Simulation summary

Formula, Symmetry, Theory, Bulk modulus K [GPa], experiment
Ti2PtAl, I4/mmm, r2SCAN, 145, -
Bi₂GeO₅, No. 36, r2SCAN, 67, -
Ni2ZnSi2, P-3m1, r2SCAN, 170, -
Sc₅Si₃, No. 193, r²SCAN+rVV10, 94, -
DyPt₂In, No. 194, r²SCAN+rVV10, 144, -
Lu₄MnS₇, No. 12, r2SCAN, 75, -
calcium yttrium aluminate, No. 107, r2SCAN, 180, -
ordered CsLiPSe₃, No. 14, r2SCAN, 13, -
Be2SeS, P-4m2, r2SCAN, 88, -
Li₃Ag, No. 225, r2SCAN, 26, -
SrGd₂O₄, No. 62, r2SCAN, 107, -
MoB4, Immm, r²SCAN+rVV10, 290, -
ScFe10Si2, Immm, r2SCAN, 149, -
YSc₂O₄, No. 65, r²SCAN+rVV10, 129, -
Ta11WSi24, C2, r2SCAN, 199, -
Ca₄AsCl₅, No. 12, r2SCAN, 24, -
Ag₂HgGeSe₂S₂, No. 5, r2SCAN, 48, -
PbHo5Te5, C2/m, r²SCAN+rVV10, 54, -
quadruple perovskite LaCu₃Ru₄O₁₂, -, PBEsol, 230, -
CuSbS₃, No. 62, r²SCAN+rVV10, 30, -
Hf₃Ge, No. 86, PBEsol, 132, -
Cu₃Ga₃Te₄Se₂, No. 5, r²SCAN+rVV10, 62, -
NiAu₂GeO₄, No. 10, r²SCAN+U, 174, -
Sc₂GeTe₄, No. 12, r2SCAN, 41, -
CuNiS₂, No. 160, r²SCAN+rVV10, 105, -
scheelite-type sodium dysprosium double tungstate, No. 82, r2SCAN, 88, -
Zr₈Ge₇WO₃₂, No. 82, r2SCAN, 226, -
ThAlGe, Cmcm, r2SCAN, 92, -
K₂HoMoO₄(PO₄), No. 73, r2SCAN, 60, -
CdGa₂SnAs₄, No. 82, r²SCAN+rVV10, 66, -
PbBi2S4, Pnma, r²SCAN+rVV10, 34, "bulk modulus 43.9 GPa (galenobismutite, single crystal, single-crystal X-ray diffraction)"
CaLaCuSi₃, No. 69, r2SCAN, 83, -